Simulation summary

Formula & Space group & Method & Electron DOS effective mass [m_0] & Effective conduction band density of states (300 K) [per cm³] & gap to the next-higher conduction band [eV] & Effective mass (holes) [m_0] & Hole density-of-states effective mass [m_0] & Effective density of states in the valence band at room temperature [per cm³] \\
\hline
C$_{8}$H$_{10}$N$_{4}$Se$_{2}$ & #15 & r2SCAN+rVV10 & 5.4 & 3.1e+20 & 0.00 & 1.4 & 1.6 & 4.9e+19 \\